Q: What does PBEsol give for the (101) surface of AuAgIn4 in P4/mmm (3.8 Å film)?
A: The density of states within about 0.2 eV of the Fermi level is 0.421 states/eV per atom.

Task: estimate the Hartree-Fock result for a neutral barium vacancy (site 1 of 2) in Ba2BrF2I in P4mm (cell size N_atoms = 24).
Answer: theoretical gap between filled and empty levels 7.943 eV

Task: estimate the r²SCAN+rVV10 result for Cr15Sb in Cm (intermediate defect pair) (remark: doubtful: it includes the strain energy of another functional's geometry).
Answer: interaction energy of the pair (negative for attraction) -0.209 eV

Q: What does r²SCAN+rVV10 give for neutral antisite titanium on the iron sublattice in Fe4TiZn in F-43m (24-site supercell, all Δμ = 0 relative to the elemental phases) (remark: doubtful)?
A: The formation energy is 0.2 eV.

Task: estimate the HISS+SOC result for the (100) surface of ZrAu3 in Pmmn (4.8 Å film).
Answer: theoretical band gap 0.0 eV

Q: What does LDA give for Mg2SiSnSr in I4mm?
A: The density of states within about 0.2 eV of the Fermi level is 0.356 states/eV per atom.

Task: estimate the r²SCAN+SOC result for As substituting for Ge (site 2 of 3) in IrGe4 in P3121 (1 in 24) (remark: doubtful: it includes the strain energy of another functional's geometry).
Answer: substitution energy -0.2 eV

Task: estimate the PBEsol result for As2BeMgP2Si2 in C2.
Answer: formation energy -0.3 eV per atom

Task: estimate the PBEsol result for the (100) surface of ZrWCoSi2 in I-4m2 (7.5 Å film).
Answer: density of states within about 0.2 eV of the Fermi level 0.771 states/eV per atom, spin polarisation near the Fermi level -1.25 % and largest spin moment on one atom 0.228 μB

Q: What does PBEsol give for the (11-20) surface of PdNiCu2 in R-3m (7.8 Å film)?
A: The theoretical band gap is 0.0 eV.

Q: What does optPBE-vdW give for Pt4Ta3(110) surface in I4/mmm (d_slab = 11.9 Å) (remark: doubtful: it includes the strain energy of another functional's geometry)?
A: The surface energy is 1.9 J/m².

Q: What does LAK give for TiSnPt2S8 in P2/m?
A: The theoretical gap between filled and empty levels is 0.000 eV.